## one Ir atom on free-standing monolayer 1H-MoS2 with one S vacancy in the upper face, at 6% biaxial tension, at the transition state for passing through
r²SCAN+rVV10 results
ΔE_def(sheet): 2.29 eV

## one Pb atom on free-standing pristine hexagonal bilayer SiO2, at the transition state for passing through
r²SCAN+rVV10 results
ΔE_def(sheet): 0.79 eV

## one Cd atom on free-standing monolayer 1H-WSe2 with one Se vacancy in the upper face, at the transition state for passing through
r²SCAN+rVV10 results
ΔE_def(sheet): 5.84 eV

## lone bismuth (Bi) atom on free-standing monolayer hexagonal BN with a single B vacancy whose 3 surrounding atoms are O-substituted, activated state for permeation through the membrane
r²SCAN+rVV10 results
ΔE_def(sheet): 8.17 eV

## Ga single atom + V_Se(top) in free-standing 1T-PtSe₂ monolayer, activated state for permeation through the membrane
r²SCAN+rVV10 results
ΔE_def(sheet): 2.21 eV

## Re/h-BN free-standing monolayer with a pentagon-heptagon grain boundary, tilt angle 21.8°, homoelemental B-B bonds (one Re atom), activated state for permeation through the membrane
r²SCAN+rVV10 results
ΔE_def(sheet): 6.67 eV

## single Re atom on unsupported 1H-phase MoS₂ monolayer with a pore left by removing one Mo and its full shell of six S, activated state for permeation through the membrane
r²SCAN+rVV10 results
ΔE_def(sheet): 1.40 eV

## lone Nb atom on free-standing graphene with a divacancy edge-decorated by one H per rim atom (4 rim atoms), activated state for permeation through the membrane
r²SCAN+rVV10 results
ΔE_def(sheet): 8.59 eV

## single Nb atom on unsupported 1H-phase MoS₂ monolayer with a pore left by removing one Mo and its full shell of six S, activated state for permeation through the membrane
r²SCAN+rVV10 results
ΔE_def(sheet): 1.19 eV

## one Al atom on a perfect, vacancy-free 1T-TiS₂ ML sheet (freestanding), activated state for permeation through the membrane
r²SCAN+rVV10 results
ΔE_def(sheet): 4.71 eV

## Ti single atom + V_S(top) in free-standing 1T-ZrS₂ monolayer, activated state for permeation through the membrane
r²SCAN+rVV10 results
ΔE_def(sheet): 3.83 eV

## Ir/h-BN free-standing monolayer with a pentagon-heptagon grain boundary, tilt angle 21.8°, homoelemental B-B bonds (one Ir atom), activated state for permeation through the membrane
r²SCAN+rVV10 results
ΔE_def(sheet): 8.00 eV

## single bismuth adatom on suspended monolayer MoSe₂ (1H polytype) without defects, activated state for permeation through the membrane
r²SCAN+rVV10 results
ΔE_def(sheet): 7.24 eV

## lone hafnium atom on a free-standing one-layer 1H-MoS₂ membrane with one missing S atom in the top face, activated state for permeation through the membrane
r²SCAN+rVV10 results
ΔE_def(sheet): 7.67 eV

## one Cs atom on free-standing pristine hexagonal bilayer SiO2, at the transition state for passing through
r²SCAN+rVV10 results
ΔE_def(sheet): 0.68 eV

## one W atom on free-standing monolayer 1H-MoSe2 with O in place of one Se of the upper face, at the transition state for passing through
r²SCAN+rVV10 results
remark: the top is a crossing of two electronic states
ΔE_def(sheet): 0.80 eV

## one He atom on free-standing monolayer 1H-WS2 with two S vacancies, one in each face and as close as they can be, at the transition state for passing through
r²SCAN+rVV10 results
remark: bonds of the sheet break open
energy cost of deforming the sheet: 1.66 eV
net spin moment: 0.00 Bohr magnetons

## one Ar atom on free-standing pristine monolayer InSe, transition-state structure for through-plane transport
r²SCAN+rVV10 results
energy cost of deforming the sheet: 1.85 eV
net spin moment: 0.00 Bohr magnetons

## one rhodium atom on an unsupported 1H-MoSe₂ monolayer with two neighbouring columns of selenium removed, activated state for permeation through the membrane
r²SCAN+rVV10 results
ΔE_def(sheet): 0.40 eV

## one K atom on free-standing monolayer h-BN with a single N vacancy, at the transition state for passing through
r²SCAN+rVV10 results
ΔE_def(sheet): 7.80 eV

## lone iridium atom on a free-standing one-layer 1H-WS₂ membrane with one missing S atom in the top face, activated state for permeation through the membrane
r²SCAN+rVV10 results
ΔE_def(sheet): 8.04 eV

## 1T-SnS₂ monolayer, free-standing, with adjacent upper-face and lower-face S vacancies at minimum separation and one V atom, activated state for permeation through the membrane
r²SCAN+rVV10 results
ΔE_def(sheet): 2.10 eV

## one Rh atom on free-standing monolayer h-BN with a four-atom hole (one N and its three neighbours) whose 6 rim atoms each carry one H, at the transition state for passing through
r²SCAN+rVV10 results
ΔE_def(sheet): 0.48 eV

## Sn adatom on free-standing O-doped 1H-MoTe₂ monolayer (one upper-face Te replaced by O), activated state for permeation through the membrane
r²SCAN+rVV10 results
ΔE_def(sheet): 6.64 eV